DFT results

- NbY₆O₁₂ in #148: DFT-PBEsol E_f -3.46 eV per atom
- Au₄KRbCs₆P₄ in #8: hybrid DFT (HSE06) (remark: doubtful: it includes the strain energy of another functional's geometry) E_f -0.47 eV per atom
- Ti₂HfC₂ in #156: LAK (remark: doubtful: it includes the strain energy of another functional's geometry) E_f -0.76 eV per atom
- VCrMo2C2N2 in P-3m1: MACE-MPA-0 (machine-learned potential) E_f -0.30 eV per atom
- Mg₂CaP₂ in #139: DFT (r2SCAN) E_f -0.89 eV per atom
- Co₃Ti₂Si in #194: hybrid DFT (HSE06) E_f -0.28 eV per atom
- L10 RhV: DFT-PBEsol E_f -0.37 eV per atom
- HgPb₄S₅ in #166: DFT (r2SCAN) E_f -0.54 eV per atom
- BiGaWO6 in P312: DFT (r2SCAN) (remark: doubtful: two programs disagree under PBEsol) E_f -1.98 eV per atom
- WZrGe in #129: DFT (LDA) (remark: doubtful: it includes the strain energy of another functional's geometry) E_f -0.49 eV per atom
- ZnWO4 in I41/a: DFT-PBEsol E_f -1.85 eV per atom; vs expt.: ZnWO4 (monoclinic, P2/c): formation enthalpy -1273.8 kJ/mol (298 K)
- ZnIrLa in #189: DFT (r2SCAN) E_f -0.68 eV per atom
- Sc3Pd2Al4 in P-6: rev-vdW-DF2 E_f -0.76 eV per atom
- Hf6ZrTiP2 in P4/mmm: r²SCAN+D3(BJ) E_f -0.24 eV per atom
- PbIrZr in #189: hybrid DFT (HSE06) E_f -0.56 eV per atom
- Cu₃InSe₂ in #12: DFT (r2SCAN) E_f -0.18 eV per atom
- Zn₃HgCsAs₃ in #25: PET-MAD-S 1.6 (machine-learned potential) E_f -0.28 eV per atom
- AuMgRbTe₂ in #119: PBEsol+D3(BJ) E_f -0.71 eV per atom
- K2SnI6 in P21/c: PET-OMat-S (machine-learned potential) E_f -0.99 eV per atom
- Sc₅SeO₄ in #166: hybrid DFT (HSE06) E_f -2.58 eV per atom
- TeAsI in #5: r²SCAN+D3(BJ) E_f -0.16 eV per atom
- Rh2CoIn in I4/mmm: SevenNet-l3i5 (machine-learned potential) (remark: doubtful: it relaxed to a cell whose proportions differ from the given one's by over 8%) E_f -0.10 eV per atom
- Fe7GaAl4 in P-3m1: hybrid DFT (HSE06) E_f -0.15 eV per atom
- BaNb2O6 in Pmma: GAM E_f -2.45 eV per atom